Calculated properties

ωB97M-V without VV10//ωB97X-D3(BJ) gives gaseous Ir(C5Me5)(CO) (name: carbonyl(pentamethylcyclopentadienyl)iridium) (remark: not checked against measurements; a ground state's spin is unsure) an electronic contribution to the mean static polarizability of 25.5 Å³.

PBEsol (partly with r2SCAN force constants) + T-matrix and Boltzmann transport predicts that Br on O's site in MgO (Fm-3m) (charge +1, no free-carrier scattering, 1e20 defects/cm³) (remark: the same calculation in r2SCAN missed its lab check on dopants that give free carriers) has an average defect scattering rate of 2 THz phonons from mass contrast alone of 0.84 ns⁻¹, an average defect scattering rate of 3 THz phonons from mass contrast alone of 6.3 ns⁻¹, an average defect scattering rate of 4 THz phonons from mass contrast alone of 42 ns⁻¹, an average defect scattering rate of 6 THz phonons from mass contrast alone of 150 ns⁻¹, an average defect scattering rate of 8 THz phonons from mass contrast alone of 25 ns⁻¹ and an average defect scattering rate of 12 THz phonons from mass contrast alone of 20 ns⁻¹.

r2SCAN meta-GGA predicts that a Zn atom (neighbours O at 1.87, 1.97, 2.03 and 2.05 Å; nearest metal Zn at 2.76 Å) in amorphous In-Ga-Zn-O (In:Ga:Zn = 4:2:3) (non-defective cell, melt-quench realization 2) (remark: not checked against measurements; a learned potential made the glass) has a Zn 1s binding energy shift without final-state effects, relative to the Zn average in the defect-free film of 0.08 eV.

ωB97M-V//ωB97X-D3(BJ) gives the loss of Cl⁻ from SiCl₃(NCO) on gas-phase electron attachment to leave neutral SiCl₂(NCO) (remark: not checked against measurements) a reaction threshold energy from thermochemistry at 0 K of 1.25 eV.

RPBE//rev-vdW-DF2 gives adsorbed CH₃NCH₂ on Al/Sc-terminated Al₃Sc(111) (remark: the same calculation in rev-vdW-DF2 missed its lab check on binding energies) an adsorption free energy in the harmonic approximation at 200 °C and 10 Pa of 0.26 eV, an adsorption free energy in the harmonic approximation at 300 °C and 10 Pa of 0.54 eV and an adsorption free energy in the harmonic approximation at 400 °C and 10 Pa of 0.80 eV.

RPBE on rescaled r2SCAN geometries predicts that a free-standing 0.84 nm thick (10-10) film of MoP (P-6m2) (6 atomic layers, unlike faces with the top one P-terminated, with 9.7 H atoms/nm² adsorbed in an ordered layer on the top face) (remark: this method missed its lab check on elements' work functions) has an electron work function W, mean of the top and bottom sides of 3.98 eV.

ωB97X-D3(BJ) predicts that gaseous GeFBr3 (name: tribromofluorogermane) has an internuclear separation R(Ge–F) of 1.719 angstrom, a Ge–Br distance (center to ligand) of 2.253 angstrom, a θ_Br-Ge-Br of 111 °, a smallest Br–Ge–F bond angle of 107 ° and a maximum Br–Ge–F valence angle of 108 °.

LC-ωPBE-D3(BJ)/SMD//B3LYP-D4 with no outer waters predicts that the aqueous conversion of [In(C7H5O3)(OH)(H2O)4]⁺ (octahedral, singlet, ligand bound by 1 carboxyl O, protonated at phenolic O) to [In(C7H4O3)(H2O)4]⁺ (octahedral, singlet, ligand bound by 1 carboxyl O and 1 phenolic O) (balanced by liquid water; ligand, in any protonation state: salicylate) (remark: not checked against measurements) has a ΔG°(25 °C) of -1.3 kJ mol⁻¹.

optB88-vdW//r2SCAN+rVV10 gives (cyclopentadienyl)tris(dimethylamido)hafnium adsorbed on a full inhibitor layer of acetic acid (bound by AcOH + OH* → C2H3O2* + H2O; 6.7 per nm²), less one molecule per cell, on amorphous HfO₂ with 6.7 OH/nm² (in-plane cell area 1.19 nm²) (remark: not checked against measurements; a better pose may have been missed; one patch of a glass that a learned potential made) a molecular adsorption energy (negative if bound) of -1.01 eV.

harmonic transition-state theory on RPBE//rev-vdW-DF2 gives the splitting of surface-bound SiH₃Cl into surface-bound SiH₃ and Cl on the Ni/Si-terminated (111) face of NiSi already carrying 2.6 adsorbed silicon atoms per square nanometer (slab cell with a surface area of 1.16 nm²) (remark: the path may rise further; only an estimate, as no saddle converged; the reactant is unbound in this method, so this means little) a lg(k_fwd/s⁻¹) at 200 °C of 2.9, a lg(k_fwd/s⁻¹) at 300 °C of 4.3 and a lg(k_fwd/s⁻¹) at 400 °C of 5.3.

CCSD(T)//ωB97X-D3(BJ) predicts that the gas-phase dissociative ionization e⁻ + HfH(NMe2) → Hf(NMe2)⁺ + H + 2 e⁻ (remark: not checked against measurements; the spin-orbit correction may lower a closed shell slightly too much; spin-contaminated) has a reaction threshold energy from thermochemistry at 0 K of 8.88 eV.

r2SCAN+rVV10 predicts that Hf-doped layered hexagonal AlN with charge-compensating cation vacancies (Hf on 18.8%, vacancies on 6.25% of cation sites), layers held flat (fully relaxed, single Al₃₆Hf₉N₄₈ SQS) has a volume per cation of 21.12 Å³ and a unit-cell c/a ratio of 1.267.

LAK on r2SCAN geometries predicts that a Ga atom (bonded to 4 O; 3.60 Å from the defect) at an O vacancy holding one H (charge -1; as H on metal; the missing O was bonded to 2 Ga and 1 Zn; nearest metals Zn at 1.4 Å, Ga at 1.4 Å, Ga at 2.0 Å, Zn at 3.4 Å and Zn at 3.7 Å) in amorphous InGaZnO₄ generated with a cooling rate of 3 K/ps (remark: such values missed their lab check; a learned potential made the glass; it may ionize in a larger cell; metals trap two of the electrons, and in HSE06 such forms are almost never as stable as charge +1) has a ⁷¹Ga quadrupolar coupling constant C_Q of 30.2 MHz.

ωB97M-V//ωB97X-D3(BJ) gives gaseous SnH2(NH2) (name: amidodihydridotin) a cation relaxation energy (E_relaxed − E_neutral geometry) of -0.93 eV and an energy of the optimised anion relative to the vertically formed anion of -0.64 eV.

rev-vdW-DF2//r2SCAN+rVV10 gives EtI adsorbed on α-cristobalite SiO2(101) with 4.9 single silanols per nm² (coverage 0.61 per nm², intact) (remark: the same calculation in r2SCAN+rVV10 missed its lab check) an adsorption energy E_ads (negative = exothermic) of -0.46 eV.

LAK on r2SCAN geometries predicts that an In atom (bonded to 5 O; to 6 O without the defect; 3.91 Å from the defect) at interstitial H (charge -1; as a hydroxyl; nearest metals Zn at 2.4 Å, Zn at 2.5 Å, In at 2.5 Å, Zn at 2.5 Å and In at 2.9 Å) in amorphous In-Ga-Zn-O (In:Ga:Zn = 5:1:6) (remark: such values missed their lab check, which had only other elements; a learned potential made the glass; metals trap two of the electrons, and in HSE06 such forms are almost never as stable as charge +1; includes a lasting rearrangement of the glass) has a ¹¹⁵In NMR quadrupolar coupling parameter C_Q of 88 MHz.

HSE06 on r2SCAN geometries predicts that an In atom (neighbours O at 2.07, 2.16, 2.29 and 2.63 Å; nearest metal Zn at 3.20 Å; 2.04 Å from the defect) with the most spin in its sphere at an O vacancy (charge +1; the missing O was bonded to 1 In and 2 Zn; nearest metals In at 2.0 Å, Zn at 2.5 Å, Zn at 2.9 Å, Zn at 2.9 Å and Zn at 3.0 Å) in amorphous In-Ga-Zn oxide (In:Ga:Zn = 1:3:6) (remark: not checked against measurements; a learned potential made the glass; it may ionize in a larger cell; this method's Ga and In couplings were 30 to 70% too small in two measured radicals; the isotropic part lacks core polarization; this form is never the stable one in HSE06) has an A_iso(¹¹⁵In) of 6214 MHz, a ¹¹⁵In hyperfine interaction along the principal axis of weakest coupling of 6134 MHz, a principal ¹¹⁵In hyperfine coupling constant of intermediate magnitude of 6136 MHz and a ¹¹⁵In hyperfine coupling tensor principal component (largest in magnitude) of 6373 MHz.

r2SCAN meta-GGA gives the F_O–C_O center in bixbyite indium oxide (Ia3̄) (defect charge of -1) a QTAIM charge of a single O atom 4.4 Å away from the defect centre of -1.29 e and a QTAIM charge of a single O atom 4.5 Å away from the defect centre of -1.29 e.

r2SCAN+rVV10 on rescaled rev-vdW-DF2 geometries predicts that a substitutional Cl impurity at a lattice site 2.3 Å beneath the (101̄1) surface of Ru (remark: the same calculation in rev-vdW-DF2 missed its lab check on pure metals) has a ΔE for host + HCl(g) → host with Cl replacing one Ru + ½ H₂(g) + Ru(s) of 4.78 eV and a segregation energy relative to the equivalent site 4.4 Å below the surface (negative if this site is favored) of 0.19 eV.

DD-PBE0 on r2SCAN+rVV10 geometries predicts that rutile-phase TiO₂ containing 1 Be and 2 Sb in place of Ti atoms per 8 formula units (space group P1, fully optimized lattice, most stable atomic arrangement found) (remark: not checked against measurements; the rutile cell is partly reconstructed) has a calculated E_gap of 3.55 eV.

PBEsol with a finer k-mesh on r2SCAN+rVV10 geometries predicts that the V/o-Hf₀.₅Zr₀.₅O₂/V stack in short circuit ((001)-oriented Pca2_1 film, (110)-oriented metal) (8-cation-layer monodomain ordered-alloy film, abrupt interfaces, body-centered cubic vanadium strained to match, cubic fluorite as the polarization reference) (remark: the same calculation in r2SCAN+rVV10 missed its lab check; includes any change in the interface's bonding) has an electron barrier with polarization pointing away from the electrode minus that with it pointing toward the electrode of 0.42 eV.

transition-state theory with Eckart tunneling on PW6B95-D3(BJ)//ωB97X-D3(BJ) predicts that the gas-phase reaction Ru(cyclo[CHCHCHCHN])(EtCp) + C6H5OH → Ru(OC6H5)(EtCp) + cyclo[CHCHCHCHNH] (second reactant: a molecular model of a phenolic hydroxyl; surface modeled: an oxidised carbon mask, or a resist) (remark: not checked against measurements) has a decadic logarithm of the reaction rate constant in cm³ per molecule per second at 100 °C in the high-pressure limit of -29.2, a decadic logarithm of the reaction rate constant in cm³ per molecule per second at 200 °C in the high-pressure limit of -26.3, a decadic logarithm of the reaction rate constant in cm³ per molecule per second at 300 °C in the high-pressure limit of -24.5 and a decadic logarithm of the reaction rate constant in cm³ per molecule per second at 400 °C in the high-pressure limit of -23.2.

CCSD(T)//ωB97X-D3(BJ) gives gaseous Si(SiMe3)F2 (name: difluoro(trimethylsilyl)silicon) an adiabatic ionization energy of 6.76 eV.

r2SCAN+rVV10 predicts that the reaction OH* + aniline → NHPh* + H2O (surface group's replacement) on hydroxylated β-Ga2O3(010), with 5.8 terminal OH and 5.8 bridging OH per nm² (1.37 nm² cell) has a r(Ga-N), bond formed, in the product geometry of 1.92 angstrom.